Simulation summary

Calculations on ScNb2Pt9 in P4/mmm with DFT-r2SCAN yield a ⟨ε_2^inter⟩ (800–2500 nm) of 30. With DFT-r2SCAN, we obtain for Sm2Al3Ge4 in Cmce a ⟨ε_2^inter⟩ (800–2500 nm) of 42. With DFT-r2SCAN, we obtain for MgNiIr4Ga2 in P4/mmm a ⟨ε_2^inter⟩ (800–2500 nm) of 26. Calculations on Ti4CP2N in P-3m1 with DFT-r2SCAN yield a ⟨ε_2^inter⟩ (800–2500 nm) of 29. Calculations on FeZn3 in P63/mmc with DFT-r2SCAN yield a ⟨ε_2^inter⟩ (800–2500 nm) of 47. With DFT-r2SCAN, we obtain for BaTa2As2 in I4/mmm a ⟨ε_2^inter⟩ (800–2500 nm) of 9.1. With DFT-r2SCAN, we obtain for Ca3IrIn3Sn2 in P-62m a ⟨ε_2^inter⟩ (800–2500 nm) of 18. Calculations on La3NiPd2Sn3 in P-62m with DFT-r2SCAN yield a ⟨ε_2^inter⟩ (800–2500 nm) of 33. With DFT-r2SCAN, we obtain for Ru3Ir7 in C2/m a ⟨ε_2^inter⟩ (800–2500 nm) of 51. With DFT-r2SCAN, we obtain for Sr2NiGe3 in Pmm2 a ⟨ε_2^inter⟩ (800–2500 nm) of 15. With DFT-r2SCAN, we obtain for Sr2NiZn3Ge4 in P-4m2 a ⟨ε_2^inter⟩ (800–2500 nm) of 32. With DFT-r2SCAN, we obtain for Ti4Mn3Co in Pmmm a ⟨ε_2^inter⟩ (800–2500 nm) of 32. Calculations on Y4SbTe2Se in P2/m with r²SCAN+rVV10 yield a ⟨ε_2^inter⟩ (800–2500 nm) of 15. Calculations on Zr2Te3 in R-3 with r²SCAN+rVV10 yield a ⟨ε_2^inter⟩ (800–2500 nm) of 19. Calculations on LiGe in I41/amd with DFT-r2SCAN yield a ⟨ε_2^inter⟩ (800–2500 nm) of 34. Calculations on BaCaAuTe3 in Cmcm with r²SCAN+rVV10 yield a ⟨ε_2^inter⟩ (800–2500 nm) of 8.8.